Computed values

Q: What does HSE06 give for AlZn2Cu (I-4m2)?
A: The cell volume per atom is 14.3 A^3/atom.

Task: estimate the r²SCAN result for alpha-B6O (pressurized to 2 GPa) (remark: without LO-TO splitting).
Answer: top zone-centre optical mode 1170 cm⁻¹

Task: estimate the HSE06 result for PdV2N (R-3m) (remark: doubtful: it includes the strain energy of another functional's geometry).
Answer: enthalpy of formation -0.76 eV per atom

Q: What does PBEsol give for W3Te4 (P63/m) (uniaxial strain ε = -3% along [1-100])?
A: The lowest optical-branch frequency at the BZ center (negative for an imaginary mode) is 51.15 cm⁻¹.

Q: What does rVV10 give for GeBi2SeTe3 (R3m) ((11-20) in-plane biaxial strain of +3.6%)?
A: The cell volume per atom is 34.3 A^3/atom.

Task: estimate the PBEsol result for RbCsBr2 (P-6m2).
Answer: cell volume per atom 42.9 A^3/atom

Q: What does SevenNet-0 (machine-learned potential) give for Na2GeSeTe (P21/m)?
A: The cell volume per atom is 29.6 A^3/atom.

Task: estimate the r2SCANh result for HfSnPtS6 (P312).
Answer: computed energy gap 2.20 eV

Task: estimate the mBJ result for Sc3InN4 (Pm-3m) (-2% uniaxial strain along [111]).
Answer: computed energy gap 1.25 eV

Q: What does MS-PBEl give for TaSi2 (Cmcm)?
A: The DOS within ~0.2 eV of EF is 0.397 states/eV per atom.

Q: What does PBEsol give for Al2Co (P4/mmm)?
A: The cell volume per atom is 14.6 A^3/atom.

Task: estimate the PET-OMat-S (machine-learned potential) result for NaRbSe (P4/nmm).
Answer: elastic constant C44 9.71 GPa, ν_VRH 0.264, polycrystalline longitudinal elastic wave velocity vl 3.153 km s⁻¹, S-wave velocity of the polycrystalline material 1.785 km s⁻¹ and Debye temperature ΘD from the average sound velocity 186.0 K